Formula; Symmetry; Theory; Electron effective mass in the ab plane [m₀]; m_e*[001] [m₀]
CsNa₂TaO₄; I4̄2m; DFT (r2SCAN); 0.54; 0.59